Simulation summary

Sn₆AuAg₂Ni₃Pd₃ (R3), +2% (101̄0) biaxial strain, out-of-plane dimension fixed by DFT-HSE06 → density of states N(E) averaged over approximately EF ± 0.4 eV 0.283 states/eV per atom, E_strained − E_unstrained 11.00 meV/atom, mean in-plane normal stress in the tension-positive convention 4.630 GPa
h-tungsten(VI) oxide (P6/mmm), +3.38% shear deformation between [11̄00] and [0001] by DFT-PBEsol (remark: doubtful) → harmonic mean of the directional hole effective masses 1.861 m₀
LaPbN (P4/nmm) by vdW-DF3-opt1 → V/N 25.1 A^3/atom
Ni₃Co₄Pt (Pmm2) by DFT-r2SCAN → softest optical mode frequency at q = 0 (negative if unstable) 22.82 cm^-1
SnPb₄S₃Se₂ (I4/mmm), uniaxially strained by +2% along [110] by AM05 → computed smallest direct gap 0.222 eV
Ti₅VC₆ (C2/m), biaxially strained by -0.75% in the (100) plane by TM → density of states N(E) averaged over approximately EF ± 0.4 eV 0.251 states/eV per atom
InGaB2N4 (I-42m) by DFT (LDA) → harmonic mean of the directional hole effective masses 0.485 m₀
Cs2NiBrCl5 (I4mm) by DFT-r2SCAN (remark: doubtful) → harmonic mean of the directional hole effective masses 1.657 m₀
cinnabar cadmium telluride (P3₁21), +1.2% shear deformation between [112̄0] and [0001] by DFT-HSE06 (remark: doubtful) → optical absorption threshold at 10 per micron 2.733 eV, R(589 nm) 32.75 %, index of refraction at 589 nm 3.654, k at 589 nm 0.273, index of refraction at 193 nm 1.409, k at 193 nm 2.395; vs experiment: unstrained CdTe (F-43m): refractive index = 2.69 (at 10000 nm, 298 K)
Cu₂SiSe₄ (I4̄2m) by PBEsol+DMFT → maximum long-time d-shell magnetic moment in the paramagnetic phase 0.025 μB, maximum instantaneous local moment of a d shell 0.434 μB, quasiparticle mass renormalisation 1.010
SnPdSe₄ (C2/m), initial space group P1̄ by rVV10 → V/N 24.3 A^3/atom
CoMgLi₂N₂ (R3m) by DFT-PBEsol (remark: not the ground state) → V/N 9.3 A^3/atom